With r2SCAN meta-GGA, we obtain for a N atom occupying an O lattice site in orthorhombic ZrPbO3 (4f site, 2 × Zr at mean 2.05 Å) a no. of unpaired e⁻ (charge +5) of 0.0, a no. of unpaired e⁻ (charge +2) of 1, a no. of unpaired e⁻ (charge +1) of 0.0 and a no. of unpaired e⁻ (charge -1) of 0.0.
With r2SCAN meta-GGA, we obtain for an Au atom occupying a Mg lattice site in Al2MgO4 spinel (Fd-3m, cubic) (remark: the spin is unsure) a no. of unpaired e⁻ (charge +2) of 1, a no. of unpaired e⁻ (charge 0) of 1, a no. of unpaired e⁻ (charge -1) of 0.0, an Au local moment for q = +2 (PAW sphere) of 0.26 μ_B and an Au local moment for q = 0 (PAW sphere) of 0.50 μ_B.
With r2SCAN+rVV10, we obtain for a W atom occupying an As lattice site in monoclinic As2Se3 (4e position, CN = 3 (Se), average neighbour distance 2.43 Å) (remark: a lower state may be missing; the spin is unsure) a no. of unpaired e⁻ (charge +3) of 0.0, a no. of unpaired e⁻ (charge +2) of 1, a no. of unpaired e⁻ (charge 0) of 1, a no. of unpaired e⁻ (charge -3) of 0.0, a W local moment for q = +2 (PAW sphere) of 0.73 μ_B and a W local moment for q = 0 (PAW sphere) of 0.78 μ_B.
With r2SCAN meta-GGA, we obtain for an Au atom occupying a Ga lattice site in Al7GaN8 (Cm, monoclinic) (chemically ordered alloy) (remark: the spin is unsure) a no. of unpaired e⁻ (charge +2) of 2, a no. of unpaired e⁻ (charge +1) of 3, a no. of unpaired e⁻ (charge 0) of 2, a no. of unpaired e⁻ (charge -1) of 1, a no. of unpaired e⁻ (charge -2) of 0.0 and an Au local moment for q = +2 (PAW sphere) of 0.46 μ_B.
With r2SCAN+rVV10, we obtain for a Cd atom occupying an Al lattice site in AlSb (F-43m, cubic) a no. of unpaired e⁻ (charge 0) of 1 and a no. of unpaired e⁻ (charge -1) of 0.0.
With r2SCAN meta-GGA, we obtain for Ta on In's site in InAl3As4 (P-43m) (an ordered alloy) (remark: the spin is unsure) a no. of unpaired e⁻ (charge +2) of 0.0, a no. of unpaired e⁻ (charge +1) of 1, a no. of unpaired e⁻ (charge 0) of 2, a Ta local moment for q = +1 (PAW sphere) of 0.67 μ_B and a Ta local moment for q = 0 (PAW sphere) of 1.23 μ_B.
With r2SCAN meta-GGA, we obtain for the B interstitial in luzonite-type AlGa3As4 (chemically ordered alloy) (remark: the spin is unsure; a lower state may be missing) a no. of unpaired e⁻ (charge +1) of 0.0, a no. of unpaired e⁻ (charge 0) of 1, a no. of unpaired e⁻ (charge -1) of 0.0 and a B local moment for q = 0 (PAW sphere) of 0.04 μ_B.
With r2SCAN meta-GGA, we obtain for the Ni interstitial in Al8SbAs7 (F-43m, cubic) (chemically ordered alloy) (remark: a lower state may be missing) a no. of unpaired e⁻ (charge +1) of 1, a no. of unpaired e⁻ (charge 0) of 0.0 and a Ni local moment for q = +1 (PAW sphere) of 0.52 μ_B.